Computed values

the reaction BH3* + I* → BH2* + HI* on Mo(321) precovered with 6.3 I per nm², 1.11 nm² cell by harmonic transition-state theory on rev-vdW-DF2 (remark: this method missed its lab check on clean surfaces' barriers; an adsorbed state may be short-lived; the barrier may be too high, as the path starts above the reactants' lowest state; the layer rearranges into a higher form than its reference, and a lower one may exist) => 300 °C reverse rate constant per site at unit coverages, log10(k/s⁻¹) 5.5